Pb2ZnNSb (P21/m) by DFT-PBEsol -> density 8.516 g/cm³, mean distance to the nearest neighbour 2.375 Å, lattice constant a 6.453 Å, lattice constant b 3.640 Å, lattice constant c 10.54 Å, β of the conventional cell 104.2 °
Sr3Ca3HfO8 (C2/m), uniaxial [001] strain of -1% by DFT-PBEsol -> volume 16 Å³/atom